Simulation summary

Formula & Symmetry & Case & Functional & Remark & Vacuum work function [eV] \\
\hline
InAgPdRh(110) surface & No. 216 & 4.5 Å thick film & PBEsol & - & 4.74 \\
AlNi7(100) surface & No. 139 & 3.5 Å thick film & PBEsol & - & 4.99 \\
Cs2TcBr6 & Fm-3m & (110) surface, 3.7 Å film & optB88-vdW & - & 5.38 \\
SnBiSe3 & P21/m & (010) surface, 6.0 Å film & MS1 & - & 4.91 \\
AlNiPt2Co2 & - & slab model of the (010) surface, thickness ≈ 7 Å, indices referred to the ordered cell & r2SCAN & - & 4.83 \\
Al2Mo2Ti & - & slab model of the (100) surface, thickness t ≈ 10 Å (ordered-cell indices), Co substitution at the outermost Al sites & HSE06 & doubtful & 4.03 \\
Zn2PdCo(110) surface & No. 123 & 6.2 Å thick film & r2SCAN & - & 4.64 \\
Pd3CuGa2 & Ibam & (010) surface, 19.7 Å film & r2SCAN & - & 4.80 \\
AgTi2(100) surface & No. 139 & 4.4 Å thick film & r2SCAN & - & 3.72 \\
Zr3Ga3Al & C2/m & (100) surface, 9.7 Å film & PBEsol & - & 3.80 \\
MoB & I41/amd & (100) surface, 7.8 Å film & PBEsol & - & 4.47 \\
Ga2CuAu4Sr(10-10) surface & No. 166 & 5.1 Å thick film & r2SCAN & - & 3.65 \\